We ran rVV10 on a Hᵢ⁰ center in K₂NbCl₆ in P-3m1, trigonal (vs. pure elements, 27 atoms/cell) and found that its formation energy E_f is 0.54 eV.
When Ta substituting for Pb in galena (PbS) in Fm-3m (1 in 16) is calculated with r2SCAN meta-GGA, the ΔE_sub is 2.03 eV.